When HfSn2S6 (C2/m) is calculated with PBE+D3(BJ), the average volume per atom is 22.4 A^3/atom.